* Cp adsorbed on Mo(110) precovered with 11.4 O per nm², 1.75 nm² cell: rev-vdW-DF2 (remark: this method missed its lab check on clean surfaces; the layer has a lower arrangement that the search missed; the clean surface's cell may differ in width) change in adsorption energy from the clean surface (positive if weaker) 0.93 eV